Calculated properties

compound & symmetry & case & theory & remark & result \\
\hline
near-interface V_Ge in a SiO2/Si0.75Ge0.25(001) stack (Si0.75Ge0.25 strained to the Si lattice) & - & distance into Si0.75Ge0.25 from interface 1: 2.1 Å, first coordination shell of 1 Ge and 3 Si & HSE06 hybrid DFT & one site in one model; the defect moves or rebonds away from this site; its rebonding leaves an atom further out short of a bond & closest Si–Si distance across the vacancy at charge +1 2.41 Å; largest atomic Hirshfeld spin population, on Si, charge state +1 0.41 Bohr magnetons \\
gallium zinc oxide (amorphous, 1 Ga per 5 Zn) & - & H atom (of a hydroxyl; nearest O at 0.965 and 2.69 Å; its O has Zn at 2.05 Å (which has 4 O), Zn at 2.13 Å (4 O), Zn at 2.47 Å (5 O)) at interstitial H (charge -1; as a hydroxyl; nearest metals Zn at 2.4 Å, Zn at 2.6 Å, Zn at 2.7 Å, Zn at 2.7 Å and Zn at 2.7 Å) & HSE06 on r2SCAN geometries & such values missed their lab check, which had only other elements; a learned potential made the glass; metals trap two of the electrons, and in HSE06 such forms are almost never as stable as charge +1; includes a lasting rearrangement of the glass & quadrupolar coupling C_Q(²H) 0.310 MHz; electric field gradient asymmetry parameter 0.02 \\
isolated Ga atom adsorbed on the basal plane of single-layer 1T-ZrS2 & - & - & DFT (PBEsol) & the same calculation in r2SCAN+rVV10 missed its lab check on metal adatoms & E_ads (vs. isolated atom, negative = bound) -2.857 eV \\
O vacancy close to the interface between SiO2 and 4H-SiC(1-100) & - & 1.3 Å into the amorphous SiO2 from interface 1, at a site bonded to 2 Si, Fermi level at the VBM of 4H-SiC, against O2 molecules & HISS & one site in one model; its rebonding leaves an atom further out short of a bond; not converged with the cell's size; not checked against measurements & defect formation energy in charge state +2 5.15 eV \\
antipolar orthorhombic (Pbca) Hf0.5Zr0.5O2 co-doped with 6.25 cat.% Ba and 6.25 cat.% W & - & fully relaxed, single Hf14Zr14Ba2W2O64 SQS & HSE06 on r2SCAN+rVV10 geometries & not checked against measurements & ΔE vs. Pca2_1 1.3 meV per formula unit \\
GaN & P63mc & recoiling Ga atom, wurtzite structure, bonded to 4 N, 192-atom cell at 0 K, kicked along [0.78 0.11 -0.89 -1], 52° from pointing at a bonded neighbour, on a line that passes 1.1 Å from the Ga atom 4.4 Å ahead, one trajectory after a recoil of 29.7 eV & r2SCAN meta-GGA & not checked against measurements & stored energy of the relaxed damage 11.37 eV \\
GaSb & - & Sb_Ga center, energetically preferred configuration in each charge state & r2SCAN meta-GGA & not checked against measurements & diagonal component of the isotropic elastic dipole tensor, P_11 = P_22 = P_33 (charge state 0, positive for lattice expansion) 8.5 eV \\
amorphous Si2N2O surface bearing 1.7 NH2 groups, 3.4 OH groups and 3.4 NH groups per square nanometer & - & etch step (*N)(*O)2Si(NH2) + HF(g) + HF(g) → (*N)(*O)2SiF + HF(g) + NH3(g) (HF replacing NH2, with a second HF as the proton's relay), cleavage of the 1.71 Å bond of the Si initially coordinated by O at 1.63 and 1.64 Å and N at 1.71 and 1.72 Å, cell area 1.18 nm² & r2SCAN+rVV10 & one patch of a glass that a learned potential made; one site of one small amorphous model; the saddle covers only a later part of the step; the surface is metastable, as it has a lower form & ΔZPE‡ (relative to the adsorbed state) 0.10 eV; change in zero-point energy from the separated reactants to the transition state 0.25 eV \\